When the (10-10) surface of wurtzite CdO [P63mc] (12.6 Å film) is calculated with HISS (remark: doubtful: it includes the strain energy of another functional's geometry), the specific surface energy is 0.85 J m⁻². When CdO (Fm-3m) is measured, the mean surface energy is 0.5 J/m² (rough surface enthalpy from heat of dissolution of powder, heat of solution calorimetry).
We ran HISS on the (001) Sc3Se2S surface [Immm, #71] (film thickness 22.8 Å) (remark: doubtful: it includes the strain energy of another functional's geometry) and found that its specific surface energy is 0.70 J m⁻².